DFT results

| Crystal | Space group | Theory | Remark | ΔH_f [eV per atom] |
|---|---|---|---|---|
| Sn2PbSi | P2_1/m | GGA-PBEsol | - | 0.21 |
| BaSiN2 | Cmce | GGA-PBE | - | -1.18 |
| Cd2ZnS2Se | P3m1 | LDA | doubtful: it includes the strain energy of another functional's geometry | -0.63 |
| ordered WTe1.5S0.5 | Cm | rev-vdW-DF2 | - | -0.25 |